Simulation summary

D022 VAl3 (I4/mmm)
functional: PBEsol
volume: 14 Å^3/atom